ordered Ge1.5Si1.5N4 (space group P-6, No. 174), +1.6% biaxial strain in the (0001) plane
functional: DFT-PBEsol
strain normal to the (0001) plane: -0.632 %

ordered GaP0.25As0.75 (space group R3m, No. 160), -0.5% biaxial strain in the (0001) plane
functional: DFT-PBE
strain normal to the (0001) plane: 0.212 %

Al1 C1 Nb1 Ti1 (space group P-3m1, No. 164), +0.75% biaxial strain in the (0001) plane
functional: DFT-PBE
strain normal to the (0001) plane: -0.438 %

BiSb5Te6 (space group P3m1), +2.4% biaxial strain in the (0001) plane
functional: PBE+D3(BJ)
strain normal to the (0001) plane: -2.555 %

Mg1 Pb2 S2 Se1 (space group P-3m1, No. 164), +2% biaxial strain in the (0001) plane
functional: DFT-PBEsol
strain normal to the (0001) plane: -1.956 %

ordered KCl0.75Br0.25 (space group R-3m, No. 166), +3% biaxial strain in the (0001) plane
functional: DFT-PBEsol
strain normal to the (0001) plane: -3.269 %

ordered K0.8Na0.2Cl (space group R-3m, No. 166), +2.4% biaxial strain in the (0001) plane
functional: DFT-PBE
strain normal to the (0001) plane: -2.181 %

Na2SnWO6 (space group R-3), -1.5% biaxial strain in the (0001) plane
functional: DFT-PBEsol
strain normal to the (0001) plane: 1.252 %

ordered InGa0.5Al0.5O3 (space group R3, No. 146), +1% biaxial strain in the (0001) plane
functional: DFT-PBEsol
strain normal to the (0001) plane: -0.788 %

BaFe2Al9 (space group P6/mmm), -0.5% biaxial strain in the (0001) plane
functional: DFT-PBE
strain normal to the (0001) plane: 0.431 %

wurtzite CdSe (space group P63mc, No. 186), +0.75% biaxial strain in the (0001) plane
functional: DFT-PBEsol
strain normal to the (0001) plane: -0.683 %

In3Al3N5P (space group P3m1), +1.5% biaxial strain in the (0001) plane
functional: DFT-r2SCAN
strain normal to the (0001) plane: -0.952 %

C3 Si2 Ta1 (space group P3m1, No. 156), -1% biaxial strain in the (0001) plane
functional: DFT-PBEsol
strain normal to the (0001) plane: 0.463 %

ordered Ta0.4Nb0.6N (space group P-6m2, No. 187), -2.4% biaxial strain in the (0001) plane
functional: DFT-PBEsol
strain normal to the (0001) plane: 0.973 %

Al1 B1 N1 P1 (space group P3m1, No. 156), -2% biaxial strain in the (0001) plane
functional: DFT-PBE
strain normal to the (0001) plane: 0.579 %

ordered Si0.5Ge0.25Sn0.25 (space group P3m1, No. 156), -4.5% biaxial strain in the (0001) plane
functional: DFT-r2SCAN
strain normal to the (0001) plane: 3.090 %

FeIr (space group R-3m), +1.5% biaxial strain in the (0001) plane
functional: DFT-PBEsol
strain normal to the (0001) plane: -0.701 %

Ge4 Ni3 Pt1 Ru3 (space group P3m1, No. 156), -2.25% biaxial strain in the (0001) plane
functional: DFT-PBEsol
strain normal to the (0001) plane: 2.888 %

ordered AlAs0.5Sb0.5 (space group R3m, No. 160), -0.75% biaxial strain in the (0001) plane
functional: DFT-PBE
strain normal to the (0001) plane: 0.386 %

ordered Ge0.4Si0.6C (space group P3m1, No. 156), +3% biaxial strain in the (0001) plane
functional: DFT-PBE
strain normal to the (0001) plane: -0.573 %

Cd3 Mg1 Te6 Zn2 (space group P3m1, No. 156), +2% biaxial strain in the (0001) plane
functional: DFT-PBEsol
strain normal to the (0001) plane: -1.406 %

ordered Hf0.5Zr0.5N (space group P-6m2, No. 187), -1.6% biaxial strain in the (0001) plane
functional: DFT (LDA)
strain normal to the (0001) plane: 0.887 %

Bi2 Ge1 I2 (space group R-3m, No. 166), -2.4% biaxial strain in the (0001) plane
functional: PBE+D3(BJ)
strain normal to the (0001) plane: 1.911 %

19H-SiC, +1.2% biaxial strain in the (0001) plane
functional: DFT-PBE
strain normal to the (0001) plane: -0.221 %

ordered WS1.5Se0.5 (space group P3m1, No. 156), +1.2% biaxial strain in the (0001) plane
functional: PBE+D3(BJ)
strain normal to the (0001) plane: -0.400 %

Co1 Ni2 Si6 (space group P-3m1, No. 164), -4.5% biaxial strain in the (0001) plane
functional: DFT-PBEsol
strain normal to the (0001) plane: 3.077 %

ordered Sn0.25Si0.25Ge0.5 (space group P3m1, No. 156), +3% biaxial strain in the (0001) plane
functional: DFT (LDA)
strain normal to the (0001) plane: -1.008 %

Al1 C1 Mo1 Ti1 (space group P-3m1, No. 164), +2% biaxial strain in the (0001) plane
functional: DFT-PBEsol
strain normal to the (0001) plane: -1.314 %

Au1 Cu2 Ni6 Sn3 (space group P-3m1, No. 164), +2% biaxial strain in the (0001) plane
functional: DFT-PBEsol
strain normal to the (0001) plane: -1.310 %

LiNa2CuSe2 (space group P-6m2), -0.5% biaxial strain in the (0001) plane
functional: DFT-PBEsol
strain normal to the (0001) plane: 0.502 %

In1 O4 Sc1 Zn1 (space group R3m, No. 160), -1% biaxial strain in the (0001) plane
functional: DFT (LDA)
strain normal to the (0001) plane: 0.856 %

3R-MoSe2 (space group R3m, No. 160), -1% biaxial strain in the (0001) plane
functional: PBE+D3(BJ)
strain normal to the (0001) plane: 0.624 %